First-principles data

Task: estimate the DFT-r2SCAN result for Zr at the (10-12)[1-210] symmetric tilt grain boundary in hcp Ru (substituting for Ru 1.9 Å from the boundary plane, one solute atom per 0.69 nm²) (remark: this method missed its lab check).
Answer: impurity segregation energy with respect to the substitutional position in bulk Ru (negative = attractive) -0.16 eV